DFT results

RPBE//rev-vdW-DF2 run on CH3CCN(CH3)CH3 adsorbed on Al/Ni-terminated NiAl(110) (remark: the same calculation in rev-vdW-DF2 missed its lab check) finished: adsorption energy (negative values indicate binding) = -0.76 eV, formation energy relative to CH4(g), NH3(g) and H2(g) = 7.06 eV
r2SCAN+rVV10//rev-vdW-DF2 run on (CH3)3CNH2 adsorbate on a Mo/Si-terminated (110) slab of tetragonal MoSi2 (remark: the same calculation in rev-vdW-DF2 missed its lab check) finished: adsorption energy (negative values indicate binding) = -1.43 eV, formation energy relative to CH4(g), NH3(g) and H2(g) = 1.50 eV
optB88-vdW//rev-vdW-DF2 run on C2H2 adsorbed on Ir(111) with a precoverage of 7.8 CH nm⁻², 1.03 nm² cell (remark: the same calculation in rev-vdW-DF2 missed its lab check on clean surfaces) finished: adsorption energy (negative values indicate binding) = -2.10 eV, ΔE_ads relative to the clean surface (positive = weaker adsorption) = 0.79 eV
RPBE run on H2S adsorbed on bare Cu(110), coverage 0.93 per nm², intact (remark: the same calculation in r2SCAN+rVV10 missed its lab check) finished: E_ads (negative for stable adsorption) = -0.22 eV
rev-vdW-DF2 run on SiF3CH3 adsorbed on Si-terminated Mo3Si(110) (remark: this method missed its lab check) finished: adsorption energy (negative values indicate binding) = -0.32 eV, E_form using CH4, SiH4, HF and H2 gases as references = -4.18 eV
r2SCAN+rVV10 run on Si(OEt)4 adsorbed on Si(100)-(2×1), with one F on each dimer atom, coverage 0.85 per nm², intact (remark: not checked against measurements; at best metastable, as a reacted form is lower in r2SCAN+rVV10) finished: E_ads (negative for stable adsorption) = -0.59 eV
ωB97M-V//r2SCAN+rVV10 run on H2O adsorbed on bare MgO(100), coverage 0.71 per nm², intact finished: E_ads (negative for stable adsorption) = -0.58 eV
RPBE-D3//r2SCAN+rVV10 run on EtOH adsorbed on β-Si3N4(0001) with 6.0 OH and 6.0 NH per nm², coverage 0.67 per nm², intact (remark: not checked against measurements; the surface is metastable, as it has a lower form) finished: E_ads (negative for stable adsorption) = -0.66 eV
HSE06-D3//r2SCAN+rVV10 run on Mo(NtBu)2(NMe2)2 adsorbed on bare Cu2O(111), coverage 0.81 per nm², intact (remark: not checked against measurements) finished: E_ads (negative for stable adsorption) = -3.85 eV
r2SCAN+rVV10//rev-vdW-DF2 run on H2O2(ads) on Ni(111) (remark: the same calculation in rev-vdW-DF2 missed its lab check) finished: adsorption energy (negative values indicate binding) = -0.72 eV, energy of formation from H2O(g) and H2(g) = 2.91 eV
optB88-vdW//rev-vdW-DF2 run on C6H6 adsorbed on Si-terminated TiSi(210) (axes b < c < a) (remark: the same calculation in rev-vdW-DF2 missed its lab check) finished: adsorption energy (negative values indicate binding) = -0.73 eV, energy of formation from CH4(g) and H2(g) = 5.55 eV
ωB97M-V//r2SCAN+rVV10 run on TiCl4* on bixbyite In2O3(111) fluorinated to 10.1 F per nm², coverage 0.56 per nm², intact (remark: not checked against measurements; distant slab atoms move, so it may depend on the cell's size; one of several forms of this termination; at best metastable, as a reacted form is lower in r2SCAN+rVV10; a bond of the surface opens) finished: E_ads (negative for stable adsorption) = -1.97 eV
ωB97M-V//r2SCAN+rVV10 run on octafluorocyclobutane adsorbed on hydroxylated hexagonal La2O3(0001), with 10.0 OH per nm², coverage 0.83 per nm², intact (remark: not checked against measurements; one of several forms of this termination; the surface is metastable, as it has a lower form; a bond of the surface opens) finished: E_ads (negative for stable adsorption) = -0.50 eV
RPBE-D3//r2SCAN+rVV10 run on NF3 adsorbed on hydroxylated bixbyite Y2O3(111) with 3.1 × 10¹⁴ bridging OH per cm², coverage 0.52 per nm², intact (remark: not checked against measurements; at best metastable, as a reacted form is lower in r2SCAN+rVV10) finished: E_ads (negative for stable adsorption) = -0.16 eV
r2SCAN+rVV10 run on HNEtMe adsorbed on bare cubic TaN(100), distorted, coverage 0.65 per nm², intact (remark: this method missed its lab check; the thin slab distorts; the surface is metastable, as it has a lower form) finished: E_ads (negative for stable adsorption) = -1.60 eV
rev-vdW-DF2//r2SCAN+rVV10 run on adsorbed NF3 on a bare α-Al2O3 (0001) surface, coverage 0.73 per nm², intact (remark: not checked against measurements; at best metastable, as a reacted form is lower in r2SCAN+rVV10) finished: E_ads (negative for stable adsorption) = -0.46 eV
rev-vdW-DF2//r2SCAN+rVV10 run on Si(OEt)4 adsorbed on hydroxylated wurtzite ZnO(10-10), with 3.0 terminal OH, 3.0 bridging OH and 3.0 H2O per nm², coverage 0.75 per nm², intact (remark: not checked against measurements) finished: E_ads (negative for stable adsorption) = -0.81 eV
r2SCAN+rVV10//rev-vdW-DF2 run on CH3OH(ads) on Rh(111) (remark: the same calculation in rev-vdW-DF2 missed its lab check; the slab's lower magnetic state isn't used) finished: adsorption energy (negative values indicate binding) = -0.82 eV, formation energy relative to CH4(g), H2O(g) and H2(g) = 0.45 eV
optB88-vdW//rev-vdW-DF2 run on Al(N(CH3)2)2(acac) adsorbed on the Al/Ir-terminated IrAl(110) surface, acac: acetylacetonate (remark: the same calculation in rev-vdW-DF2 missed its lab check) finished: adsorption energy (negative values indicate binding) = -2.64 eV, formation energy with Al(s), CH4(g), H2O(g), NH3(g) and H2(g) as reference species = 3.69 eV
r2SCAN+rVV10 run on AsH3 adsorbed on the clean TiN(100) surface, coverage 0.86 per nm², intact (remark: this method missed its lab check; the program warned about an electronic state) finished: E_ads (negative for stable adsorption) = -0.57 eV
r2SCAN+rVV10 run on hexafluorobutadiene adsorbed on bare Pt(111), coverage 0.94 per nm², intact (remark: this method missed its lab check) finished: E_ads (negative for stable adsorption) = -3.53 eV
RPBE-D3//r2SCAN+rVV10 run on WCl5 adsorbed on freestanding monolayer h-BN, coverage 0.74 per nm², intact (remark: not checked against measurements) finished: E_ads (negative for stable adsorption) = -0.43 eV
r2SCAN+rVV10 run on BuOH adsorbed on bare α-MoO3(010), coverage 0.77 per nm², intact finished: E_ads (negative for stable adsorption) = -0.54 eV
r2SCAN+rVV10 run on atomic F adsorbed on 4H-SiC(0001), with one OH on each top Si atom, coverage 1.02 per nm² (remark: not checked against measurements; a self-trapped state could be lower; the gap nearly closes, so it's sensitive to the cell and method; an idealized termination) finished: E_ads (negative for stable adsorption) = -1.81 eV, ΔE_ads relative to ½ F2(g) = -0.95 eV
r2SCAN+rVV10 run on CF2 adsorbed on bare GaN(10-10), coverage 1.01 per nm², intact (remark: not checked against measurements; a bond of the surface opens) finished: E_ads (negative for stable adsorption) = -2.69 eV
r2SCAN+rVV10 run on TiI4 adsorbed on the amorphous HfO2 surface carrying 6.7 OH per square nanometre, coverage 0.84 per nm², intact (remark: not checked against measurements; one small patch, and a learned potential made the glass) finished: E_ads (negative for stable adsorption) = -2.18 eV
rev-vdW-DF2 run on NEt3 adsorbed on W(110), with half a layer of O in threefold hollows (2×1), coverage 0.88 per nm², intact (remark: not checked against measurements) finished: E_ads (negative for stable adsorption) = -0.77 eV
r2SCAN+rVV10//rev-vdW-DF2 run on NiCp(NO) adsorbed on Si-terminated NiSi2(111) (remark: the same calculation in rev-vdW-DF2 missed its lab check) finished: adsorption energy (negative values indicate binding) = -1.83 eV, formation energy with Ni(s), CH4(g), NH3(g), H2O(g) and H2(g) as reference species = 8.56 eV
vdW-DF2 run on NH3(ads) on clean Ru(10-10), coverage 1.09 per nm², intact (remark: the same calculation in r2SCAN+rVV10 missed its lab check) finished: E_ads (negative for stable adsorption) = -0.99 eV
RPA+rSE@PBEsol//r2SCAN+rVV10 run on SiH4 adsorbed on α-quartz SiO2(10-10) with 7.6 vicinal silanols per nm², coverage 0.76 per nm², intact (remark: not checked against measurements) finished: E_ads (negative for stable adsorption) = -0.20 eV
RPBE-D3//r2SCAN+rVV10 run on SiMe3(NHSiMe3) adsorbed on Ge(100)-(2×1), with one H on each dimer atom, coverage 0.78 per nm², intact (remark: not checked against measurements) finished: E_ads (negative for stable adsorption) = -0.48 eV
rev-vdW-DF2 run on SiF4 adsorbed on bare Co(0001), coverage 1.19 per nm², intact (remark: the same calculation in r2SCAN+rVV10 missed its lab check) finished: E_ads (negative for stable adsorption) = -0.20 eV